Within r2SCAN+rVV10, the etch step (*Si)2(*SiF)CF → the surface without it + CF2(g) (CF2 leaving, with its neighbour's F; C in place of the reacting Si atom) on Si(100)-(2×1), with one F on each dimer atom (1.18 nm² cell) (remark: for the first to leave a perfect terrace) is found to have a change in supercell dipole along the outward surface normal, from the pre-reaction surface to the post-reaction surface free of gaseous products of 0.19 e Å.
Within r2SCAN+rVV10, the etch step (*Si)Ge(OH)3 + H2O(g) → *SiH + Ge(OH)4(g) (H2O breaking the last Ge-Si back bond; once the site has reacted with 2 H2O) on dimerized Si0.5Ge0.5(100)-(2×1) with all dimer atoms singly capped by hydrogen (Ge site with initial Ge-O bond lengths of 1.78, 1.79 and 1.80 Å and Ge-Si of 2.39 Å, cleavage of the 2.39 Å bond, 1.22 nm² surface cell) (remark: may include the relief of strain in an etched pit; one random arrangement of the alloy) is found to have a change in supercell dipole along the outward surface normal, from the pre-reaction surface to the post-reaction surface free of gaseous products of -0.04 e Å.